[rev-vdW-DF2] α-cristobalite SiO2(101) with a single-silanol density of 4.9 nm⁻², band of the Si-O stretch of OH bonded to Si (mixed with the motion of the slab's own bonds; the higher in wavenumber of 2 such; 2 modes per cell) at the reacting site after the step O-H* + SiMe2(NMe2)2 → O-SiMe(NMe2)2* + CH4, simulation cell of 1.6 nm² (remark: such values missed their lab check in r2SCAN+rVV10; the product may have lower forms): intensity-weighted band center in the harmonic approximation = 942 cm-1